r2SCAN predicts that FeCoAl₂ (space group Pmma, orthorhombic) has a 11 component of the elastic stiffness tensor in Voigt notation of 308 GPa, a 12 component of the elastic stiffness tensor in Voigt notation of 90.4 GPa, a 13 component of the elastic stiffness tensor in Voigt notation of 27.7 GPa, a 22 component of the elastic stiffness tensor in Voigt notation of 219 GPa, a 23 component of the elastic stiffness tensor in Voigt notation of 81.8 GPa and a 33 component of the elastic stiffness tensor in Voigt notation of 318 GPa.
r2SCAN predicts that Ti₂ReOs (space group Fm-3m, cubic) has a volume-normalised absorption cross-section of a small spherical particle in water over 400–700 nm of 8.0 μm²/μm³ and a volume-normalised absorption cross-section of a small spherical particle in water over 700–1350 nm of 6.1 μm²/μm³.